| crystal | case | functional | remark | result |
|---|---|---|---|---|
| AlN | hydrogen in an interstitial position neighboring hydrogen in an interstitial position, charge 0, C3v symmetry, local vibrational mode: the highest of 3, mainly a stretch of H-H | HSE06 at r²SCAN's lattice | - | harmonic frequency ω 4326 cm-1 |
| In$_2$O$_3$ (amorphous) | O atom (bonded to 3 In; 3.72 Å from the defect) at an O vacancy (charge +2; the missing O was bonded to 3 In; nearest metals In at 2.5 Å, In at 2.9 Å, In at 3.2 Å, In at 3.6 Å and In at 3.8 Å) | r²SCAN | such values missed their lab check; a learned potential made the glass; includes a lasting rearrangement of the glass | C_Q (e²qQ/h) of ¹⁷O -4.62 MHz; EFG asymmetry parameter η 0.73 |